Simulation summary

(010)-oriented Ge2 Ni1 Pd1 surface (Pmn2_1, No. 31), thickness t = 16.7 Å by MACE-MPA-0 (machine-learned potential) -> surface formation energy 1.23 J m⁻²
As2 Ga1 K2 Na1 (C2/c, No. 15), mercury-for-gallium substitution, sublattice concentration 1/4 by DFT-PBEsol (remark: doubtful) -> calculated maximum gap around the Fermi energy 0.686 eV
millerite (nickel sulphide) (R3m, No. 160), (11-20) facet, thickness t = 4.7 Å by DFT (r2SCAN) (remark: doubtful: it includes the strain energy of another functional's geometry) -> surface formation energy 0.75 J m⁻²
Bi2S2Se (P2/m) by PBE+D3(BJ) (remark: doubtful: the gap is so narrow that the bands may be inverted) -> orientationally averaged effective hole mass (harmonic average) 0.191 m_0
Al2 N3 Y1 (Cmc2_1, No. 36) by DFT (LDA) -> calculated direct band gap 2.316 eV
CuPt-ordered InGaAs2 (R3m), neutral As-on-Ga antisite, 28-atom cell, from the pure elements by MS2 (remark: doubtful: it includes the strain energy of another functional's geometry) -> energy of formation 1.87 eV
Al8 Co3 Ir5 (Amm2, No. 38), palladium-for-iridium substitution (site 2 of 5), doped with 20% palladium by DFT (LDA) -> DOS near EF (about ±0.4 eV) 0.366 states/eV per atom
Ge1 Si1 Ta2 (Imm2, No. 44), bismuth-for-silicon substitution, sublattice concentration 1/8 by MACE-MPA-0 (machine-learned potential) (remark: doubtful: it relaxed to a cell whose proportions differ from the given one's by over 8%) -> ΔE_sub 2.81 eV
(110)-oriented rocksalt titanium(IV) carbide surface, thickness t = 7.6 Å by DFT-PBE -> work function φ 4.05 eV; vs experimental value: work function 3.7 eV ((110) face)
CdZnTe2 (P3m1) by hybrid DFT (HSE06) -> calculated E_gap 1.50 eV
Na2BrF (P4/mmm), (110) surface, 8.4 Å film by DFT-PBE -> electron affinity χ 2.10 eV
(001)-oriented hafnium zirconate surface (P2_1/c, No. 14), thickness t = 10.8 Å by DFT (LDA) -> electron affinity χ 3.45 eV
Ge2Sc2Te5 (Cm) by DFT-PBE -> average distance between Ge and its 6 nearest neighbours 3.008 Å
Ga2 In1 N3 (Cmc2_1, No. 36) by PET-OMAD-S (machine-learned potential) -> average volume per atom 12.6 Å3/atom
Ba1 Cl1 K3 Se2 (P4/mmm, No. 123), tellurium-for-chlorine substitution, sublattice concentration 1/4 by DFT-PBEsol -> calculated maximum gap around the Fermi energy 1.277 eV, calculated ε(lowest unoccupied) − ε(highest occupied) 0.000 eV
Mg3 O5 Zn2 (C2/m, No. 12) by SevenNet-0 (machine-learned potential) -> Voigt–Reuss–Hill shear modulus 76.66 GPa, polycrystalline Young's modulus (Hill) 197.3 GPa, Poisson's ratio from the Hill-averaged bulk and shear moduli 0.287, longitudinal sound speed in the polycrystalline material 7.323 km s⁻¹, aggregate shear-wave velocity VS 4.003 km s⁻¹, Debye characteristic temperature from elastic data 620.1 K